ordered KCd0.5Zn0.5F3 [Fm-3m] was studied in PET-MAD-S 1.6 (machine-learned potential) (remark: without LO-TO splitting), where its highest phonon wavenumber at q = 0 (without LO–TO splitting) equals 533 cm-1. the Ta-Mo-Fe compound Ta2MoFe [Fm-3m] was studied in DFT-HSE06, where its volume equals 15 Å3/atom.